First-principles data

Crystal & Symmetry & Method & Flatness of the crystal's equilibrium form \\
\hline
Ca$_3$Ni$_2$O$_7$ & Cmc2$_1$ & r2SCAN & 1.48 \\